Computed values

Within PET-OMat-S (machine-learned potential), SrCdBiF in P4/nmm (-1% uniaxial strain along [110]) is found to have a volume per atom of 25.5 Å³/atom.